DFT results

* BeMn₂O₃ in Imm2: DFT-HSE06 (remark: not the ground state) energy of formation -2.1 eV per atom
* AlCuRu in P-3m1: SevenNet-0 (machine-learned potential) energy of formation -0.3 eV per atom
* AlNbRu in P-6m2: rev-vdW-DF2 energy of formation -0.3 eV per atom
* AlCo₂Ni in P4/mmm: WC (remark: doubtful: it includes the strain energy of another functional's geometry) energy of formation -0.3 eV per atom
* FLiO₃S in C2/m: rVV10 energy of formation -1.9 eV per atom
* AgH₆IrKRb in F-43m: DFT (LDA) energy of formation -0.2 eV per atom
* Cd₂Cu₂MgSr in P-3m1: r2SCAN-L energy of formation -0.1 eV per atom
* Mo₂Si₄TiW in Pmm2: rVV10 (remark: doubtful: it includes the strain energy of another functional's geometry) energy of formation -0.1 eV per atom